Calculated properties

formula	space group	case	functional	remark	result
PdRb3F5	P4/mbm, no. 127	bromine-on-fluorine substitution (Br(F)) (next to 4 Rb), 1 in 20	r2SCAN	-	energy of substitution 2.12 eV
Al3Ga2P5(11-20) slab	R3m, no. 160	3.9 Å film	HSE06	-	surface energy 0.73 J/m²
Ca2Pt3AlSi4	C222	Ir substituting for Pt (4-fold site), 1 in 9	SG4	-	DOS near EF (about ±0.4 eV) 0.385 states/eV per atom
PdZrGe	P21/m, no. 11	-	r2SCAN	-	lattice constant a 6.722 Å; unit cell dimension b 3.975 Å; lattice parameter c 11.54 Å; density ρ 8.731 g/cc; average nearest-neighbor distance 2.623 Å; conventional-cell β 90.16 degrees
Rh5Mg2B2Ge	P4/mbm, no. 127	gallium-on-germanium substitution (Ga(Ge)), 1 in 4	HSE06	-	DOS near EF (about ±0.4 eV) 0.160 states/eV per atom
La4Pd2Ag5	P2/m	(100) surface, 7.4 Å film	HSE06	-	calculated electronic band gap 0.00 eV
Al2GeO5	Cmcm	-	r2SCAN	-	calculated minimum direct band gap 4.825 eV
W5NbTaAl	Pm, no. 6	-	HSE06	-	formation energy from the elements -0.01 eV atom⁻¹
PtNbGe(010) slab	Pnma, no. 62	9.8 Å film	r2SCAN+SOC	-	DOS near EF (about ±0.2 eV) 0.643 states/eV per atom
AuPdTi6	Pm-3, no. 200	indium-on-palladium substitution (In(Pd)), 1 in 4	PBEsol	-	energy of substitution 0.55 eV
ScRb2SbTe4	P2/m, no. 10	-	HSE06	-	calculated electronic band gap 1.66 eV
Al3ZnAg4La2	C222, no. 21	silicon-on-aluminum substitution (Si(Al)) (4-fold site), 1 in 9	r2SCAN	-	DOS near EF (about ±0.4 eV) 0.584 states/eV per atom
Mg5STeSe3	Cm	-	PET-MAD-S 1.6 (machine-learned potential)	-	average volume per atom 26.9 Å3/atom
MoNb5(110) slab	P4/mmm, no. 123	4.6 Å film	r2SCAN+SOC	doubtful	DOS near EF (about ±0.2 eV) 1.144 states/eV per atom
TiTa2Ge6	C222	(001) surface, 20.2 Å film	SOGGA	-	work function 4.31 eV
Ta2MoGa	P4/mmm	(110) surface, 7.0 Å film	r2SCAN	-	surface energy 2.20 J/m²
SnAl3Ga2Ba5	P-6m2, no. 187	-	HISS	-	DOS near EF (about ±0.4 eV) 0.324 states/eV per atom
Ni4CeB	P6/mmm, no. 191	neutral nickel vacancy (V(Ni)) (6-fold site), 36-atom cell, from the pure elements	r2SCAN	-	formation enthalpy 1.21 eV
tantalum dihydride (TaH2)	Fm-3m, no. 225	(111) facet, 5.2 Å film	r2SCAN+SOC	-	surface energy 1.13 J/m²
VNb2Se4(010) slab	C2/m, no. 12	6.9 Å film	r2SCAN	not the ground state	DOS near EF (about ±0.2 eV) 0.246 states/eV per atom; spin polarization ratio near the Fermi energy 89.61 %; largest on-site spin moment 2.536 μB
Pd8Si2S	P-1, no. 2	neutral palladium vacancy (V(Pd)) (13-fold site), 33-atom cell, from the pure elements	HSE06	doubtful: it includes the strain energy of another functional's geometry	formation enthalpy 1.26 eV
Hf4InN3	P63/mmc	P substituting for N (site 2 of 2), 1 in 18	HSE06	-	DOS near EF (about ±0.4 eV) 0.196 states/eV per atom
triclinic copper tungstate	-	indium-on-copper substitution (In(Cu)), 1 in 4	HISS	not the ground state	calculated E_LUMO − E_HOMO 1.717 eV; total spin magnetic moment of the cell 2 μB; largest on-site spin moment 0.830 μB
BaY2S3	P-3m1	-	r2SCAN	-	DOS near EF (about ±0.4 eV) 0.388 states/eV per atom